PBEsol on HSE06 geometries predicts that Ir_Sn in rutile tin(IV) oxide (charge +2, spin 1/2, about D2h symmetry, nucleus: Sn with 6 O at 2.04 to 2.24 Å, 3.77 Å from the atom with the most spin, mean of 4 alike) (remark: the isotropic part lacks core polarization) has an isotropic ¹¹⁹Sn hyperfine coupling constant A_iso of -33.5 MHz and an anisotropic ¹¹⁹Sn hyperfine coupling constant b (A∥ = a + 2b) of -4.51 MHz.